Calculated properties

Formula & Space group & Case & experimental value & Functional & Effective mass of electrons [m_0] \\
\hline
R-Nb$_2$O$_5$ & No. 12 & (010)-plane biaxial strain: -1% & unstrained Nb2O5 (phase not stated): electron mass 3 m_e (density-of-states) & r2SCAN meta-GGA & 0.62 \\